{"formula": "Sc2SiGeO7", "sg": "Cm", "xc": "DFT (PBEsol)", "remark": "doubtful: the cell and its end members may not have kept one structure", "enthalpy of mixing ΔH_mix from the C2/m end members Sc2Si2O7 and Sc2Ge2O7 [meV/atom]": 4.389}